Within r2SCAN meta-GGA, Ta2CuSnAs4 [I-42m] is found to have an enthalpy of formation of 0.14 eV atom⁻¹. Within r2SCAN+rVV10, LaAgGa2 [Cmcm] (NSP calculation) is found to have an enthalpy of formation of -0.54 eV atom⁻¹. Within r2SCAN meta-GGA, Mg3Ag8In5 [Pm-3m] (no spin) is found to have an enthalpy of formation of -0.10 eV atom⁻¹. NiTi4S8 [C2/m] was studied in r2SCAN meta-GGA, where its enthalpy of formation equals -1.42 eV atom⁻¹. Within r2SCAN+rVV10, AgAcSe2 [R-3m] is found to have an enthalpy of formation of -1.44 eV atom⁻¹. ThHfO4 [C2/c] was studied in r2SCAN meta-GGA, where its enthalpy of formation equals -3.96 eV atom⁻¹. RbScF4 [Cmc21] was studied in r2SCAN meta-GGA, where its enthalpy of formation equals -3.88 eV atom⁻¹. Within r2SCAN+U+rVV10, clinopyroxene NaMnGe2O6 is found to have an enthalpy of formation of -1.99 eV atom⁻¹. Within r2SCAN+rVV10, Cu4NbS4Cl [C2] is found to have an enthalpy of formation of -0.68 eV atom⁻¹. Within r2SCAN meta-GGA, Li5MnN4 [P-42m] is found to have an enthalpy of formation of -0.35 eV atom⁻¹. Within r2SCAN meta-GGA, EuSiF6 [R-3] is found to have an enthalpy of formation of -3.71 eV atom⁻¹. BaMnSbAs [Imm2] was studied in r2SCAN+rVV10, where its enthalpy of formation equals -0.95 eV atom⁻¹. Within HSEsol, Ag2TeSe2S [Cmc21] is found to have an enthalpy of formation of -0.09 eV atom⁻¹. Cu2BeZn [Fm-3m] was studied in r2SCAN meta-GGA, where its enthalpy of formation equals -0.05 eV atom⁻¹. Within r2SCAN+U+rVV10, cubic K2Mn2(SO4)3 is found to have an enthalpy of formation of -1.95 eV atom⁻¹. Within r2SCAN+rVV10, KCaBr3 [Cmcm] is found to have an enthalpy of formation of -2.21 eV atom⁻¹.